DFT results

* K2Na3AuO4 [C2/m]: r²SCAN shifted to the HSE06 gap refractive index n (λ → ∞) 1.82, clamped-ion dielectric permittivity ε(∞) 3.33, index of refraction at 589 nm 1.89, birefringence Δn at long wavelengths 0.239, birefringence at 589 nm 0.281, V_d 18
* Ca2Ru7B8 [P42/m]: r2SCAN meta-GGA maximum ρλ over the transport axes 39.5 ×10⁻¹⁶ Ω m²
* AgNTe2 [Cmmm]: r²SCAN+rVV10 N_4d(E_F) of Ag in states/(eV·Ag atom) 0.11, N_2p(E_F) of N in states/(eV·N atom) 0.004, N_5s(E_F) of Te in states/(eV·Te atom) 0.019, N_5p(E_F) of Te in states/(eV·Te atom) 0.54
* Co5Na3O10 [Cm, No. 8]: r²SCAN+U m_e* at 17° from [101] 13 mₑ, m_e* at 8° from [10−1] 40 mₑ
* IrRh4Fe3 [Pmma, No. 51]: r2SCAN meta-GGA average volume of iron atoms by Bader partitioning 10.2 Å³, average volume of rhodium atoms by Bader partitioning 15.0 Å³, average volume of iridium atoms by Bader partitioning 16.0 Å³
* La4TeSeS2 [P2/m, No. 10]: r²SCAN+rVV10 R at λ = 450 nm 16 %, R at λ = 550 nm 17 %, R at λ = 633 nm 46 %, R at λ = 650 nm 52 %
* MgAg4Al3 [C2/m]: r2SCAN meta-GGA unscreened Drude plasma frequency ħω_p 5.82 eV, minimum unscreened ħω_p over polarizations 4.74 eV, energy of the lowest plasmon mode 11.99 eV, plasmonic quality factor −ε_1/ε_2 at 633 nm 0.30, solar absorptance at zero transmittance 30 %, visible light transmission (VLT) through a 10 nm film 14 %
* Be2ReTa2 [P4/mbm, No. 127]: r2SCAN meta-GGA electronic density of states N(E_F) with SO coupling 0.29 per eV per atom